First-principles data

- low-density a-InGaZnO4 (ρ = 5.24 g/cm³), In atom (neighbours O at 2.10, 2.11, 2.12, 2.18 and 2.37 Å; nearest metal Zn at 3.05 Å; 5.3 Å from the defect) at an O vacancy (charge +1; the missing O was bonded to 3 In and 1 Zn; nearest metals In at 1.6 Å, In at 2.0 Å, In at 2.8 Å, Zn at 2.8 Å and Zn at 3.3 Å): r2SCAN (remark: a learned potential made the glass; this form is never the stable one in HSE06) l = 0 component of the spin population in the atom's PAW augmentation sphere 0.002 electrons, p-orbital spin population in the atom's PAW sphere 0.003 electrons, d spin density integrated over the atom's PAW sphere 0.001 electrons